tetragonal K3Hg2Cl7 [I4/mmm, tetragonal] was studied in DFT-HSE06, where its calculated least direct gap equals 3.00 eV, its calculated band gap with spin-orbit coupling equals 1.64 eV and its calculated least direct gap with spin-orbit coupling equals 2.95 eV. Within r²SCAN+rVV10, CsSnBi [P63mc] is found to have a calculated least direct gap of 0.27 eV and a calculated band gap with spin-orbit coupling of 0.15 eV. Within DFT-HSE06, rhombohedral Tl2HfBr6 [R-3, rhombohedral] is found to have a calculated least direct gap of 4.10 eV, a calculated band gap with spin-orbit coupling of 3.96 eV and a calculated least direct gap with spin-orbit coupling of 4.01 eV. Within DFT-HSE06, Tl3ScSb2Se6 [C2/m] is found to have a calculated least direct gap of 1.17 eV, a calculated band gap with spin-orbit coupling of 0.81 eV and a calculated least direct gap with spin-orbit coupling of 0.99 eV. Within DFT-HSE06, monoclinic Tl2CeMgSe4 [P2/m, monoclinic] is found to have a calculated least direct gap of 1.34 eV, a calculated band gap with spin-orbit coupling of 0.85 eV and a calculated least direct gap with spin-orbit coupling of 1.27 eV. hexagonal Ca3C3Se [P-6m2, hexagonal] was studied in DFT-HSE06, where its calculated least direct gap equals 2.77 eV and its calculated band gap with spin-orbit coupling equals 1.90 eV. TlFeMo2O8 [P-3m1] was studied in DFT-HSE06, where its calculated least direct gap equals 3.61 eV and its calculated band gap with spin-orbit coupling equals 3.55 eV. tetragonal ZrOS [P4/nmm, tetragonal] was studied in GW (G0W0@r²SCAN), where its calculated least direct gap equals 1.85 eV, its quasiparticle weight at valence top equals 0.78, its quasiparticle weight at conduction bottom equals 0.80, its calculated band gap with spin-orbit coupling equals 1.80 eV and its calculated least direct gap with spin-orbit coupling equals 1.80 eV. Within r²SCAN+U, orthorhombic CaCu2O3 [Cmmm, orthorhombic] is found to have a calculated least direct gap of 2.02 eV. Within DFT-HSE06, TlPuSbO6 [Cm] is found to have a calculated least direct gap of 2.11 eV. rhombohedral Pb2O3 [R-3c, rhombohedral] was studied in DFT-HSE06, where its calculated least direct gap equals 1.96 eV, its calculated band gap with spin-orbit coupling equals 1.33 eV and its calculated least direct gap with spin-orbit coupling equals 1.95 eV. orthorhombic SrPaS3 [Pnma, orthorhombic] was studied in DFT-r2SCAN, where its calculated least direct gap equals 0.56 eV. Ba2CaAmO6 [P21/c] was studied in DFT-HSE06, where its calculated least direct gap equals 2.39 eV. Within r²SCAN+rVV10, rhombohedral LuBiSe3 [R3m, rhombohedral] is found to have a calculated least direct gap of 1.35 eV and a calculated band gap with spin-orbit coupling of 0.52 eV. rhombohedral K3AgU3S8 [R-3m, rhombohedral] was studied in DFT-HSE06, where its calculated least direct gap equals 2.18 eV. trigonal LiAgPdBr6 [P-31c, trigonal] was studied in r²SCAN+rVV10, where its calculated least direct gap equals 0.74 eV.